1. Cs<sub>2</sub>UO<sub>2</sub>Br<sub>4</sub> (dicesium uranyl tetrabromide) (C2/m): GGA-PBEsol lattice constant a 12.25 Å, lattice constant b 7.966 Å, lattice constant c 6.074 Å, density 4.916 g/cm³, mean distance to the nearest neighbour 2.571 Å, β of the conventional cell 102.9 °
2. FeRhNi6 (Fmmm): GAM (remark: doubtful: it includes the strain energy of another functional's geometry) formation energy -0.02 eV/atom